Computed values

Compound  Symmetry  System  Method  Remark  Result
polar orthorhombic (Pca21) ZrO2 with Se on 1.56% of the anion sites  -  stress-free, Zr32O63Se cell  r²SCAN+rVV10  -  calculated density 6.063 g/cm^3; effective polar phonon frequency ω$_{eff}$ 300 cm^-1
uncovered amorphous Al$_2$O$_3$ surface  -  reaction Al(hfac)2* + Hhfac(g) → Al(hfac)3* + H* (on O) at a top Al atom (originally bonded to 3 O), 1.11 nm² cell  HSE06-D3(BJ)//r²SCAN+rVV10  not checked against measurements; a state may be metastable; crowded by its periodic images; one patch of a glass that a learned potential made  reaction energy ΔE for taking up the ligand -1.08 eV
Ge  -  vacancy-tin pair (V$_\text{Ge}$–Sn$_\text{Ge}$), net spin 1 μB at charge -1 and 0 μB at charge -2  HISS  it has rearranged away from the named sites; depends on the cell's size; such values missed their lab check  full width at half maximum of the emission band at 0 K for electron capture at charge -1 0.06 eV; luminescence band width at 0 K for capture of a hole by the defect with charge -2 0.05 eV
amorphous In-Ga oxide (In:Ga = 3:1)  -  O atom (bonded to 4 In; 3.64 Å from the defect) at an O vacancy (charge +2; the missing O was bonded to 4 In and 1 Ga; nearest metals Ga at 2.2 Å, In at 2.2 Å, In at 2.4 Å, In at 2.5 Å and In at 2.6 Å)  r2SCAN  not checked against measurements; a learned potential made the glass; includes a lasting rearrangement of the glass; without the cell's charged background, about 0.2 eV higher per unit of positive charge; with the core hole its sign may differ  initial-state O 1s core-level binding energy shift relative to the O average in the defect-free film -0.44 eV; initial-state chemical shift of the O 1s XPS binding energy from the same atom's defect-free value -0.12 eV
overall reaction Ru(CH$_2$CHCHCH$_2$)(CO)$_3$(g) + (3/4) CH$_3$CH(CH$_3$)OH(g) → Ru(s) + (3/4) CH$_3$C(CH$_2$)OH(g) + (1/4) CH$_2$CHCHCH$_2$(g) + 3 CH$_2$CO(g)  -  -  rev-vdW-DF2  this method missed its lab check, putting depositions too far uphill  electronic energy of reaction 3.43 eV; Gibbs free energy change at 200 °C for gaseous reactants and products each at 1 bar 1.41 eV; Gibbs free energy change at 300 °C for gaseous reactants and products each at 1 bar 1.04 eV; Gibbs free energy change at 400 °C for gaseous reactants and products each at 1 bar 0.67 eV
cristobalite-like GeSe$_2$  #122  nitrogen on the selenium site  DD-RSH-CAM  a charge may not be stable; a lower state may be missing; a further charge may be stable; this method missed its lab check  max. stable charge state q 2 e
TaC  #225  V_Ta–N complex, N next to 5 Ta, host C displaced off the lattice sites  r2SCAN  -  nearest N–Ta separation 2.18 Å; N offset from the closest perfect-lattice C position (a vacancy) 0.14 Å; N displacement from the center of the nearest Ta vacancy 2.4 Å
the reaction HCO* → CH* + O* on Ru/Si-terminated CsCl-type RuSi(110)  -  -  RPBE//rev-vdW-DF2  -  reaction barrier measured from the adsorbed reactant 1.26 eV